At the DFT-HSE06 level, Lu substituting for Sc (14-fold site) in Sc4O [C2/c] (1 in 24) shows a density of states within about 0.4 eV of the Fermi level of 1.054 states/eV per atom.
According to DFT-PBEsol, a neutral Pd antisite on the Mg site in Mg2Sc3Pd3 [P6_3/mcm, #193] (32-atom cell) has a density of states within about 0.4 eV of the Fermi level of 0.752 states/eV per atom.
At the DFT-r2SCAN level, Zr substituting for Y (next to 1 Bi, 2 P and 3 Te) in Y6BiP2Te3 [P-1] (1 in 18) shows a density of states within about 0.4 eV of the Fermi level of 0.324 states/eV per atom.
At the DFT-r2SCAN level, a neutral B vacancy (site 1 of 3) in VW3Cr2B4 [C2, #5] (30-atom cell) shows a density of states within about 0.4 eV of the Fermi level of 0.474 states/eV per atom.
According to DFT-PBEsol, Sc5Hf3N8 [R-3m] has a density of states within about 0.4 eV of the Fermi level of 0.190 states/eV per atom.
At the DFT (LDA) level, a W substitutional on Ti in L12 TiAl3 (6.25% W) shows a density of states within about 0.4 eV of the Fermi level of 0.566 states/eV per atom.
At the DFT-PBEsol level, a neutral As vacancy (site 1 of 2) in B3N2As [P3m1, #156] (48-atom cell) shows a density of states within about 0.4 eV of the Fermi level of 0.126 states/eV per atom.
According to optB88-vdW, a neutral C self-interstitial in Hf6CN [P-31c, #163] (32-atom cell) has a density of states within about 0.4 eV of the Fermi level of 0.746 states/eV per atom.